First-principles data

Li2Mg in I4/mmm
functional: DFT-PBE
remark: doubtful: the cell and its end members may not have kept one structure
ΔE_mix vs. P63/mmc Mg and P63/mmc Li: -44.57 meV per atom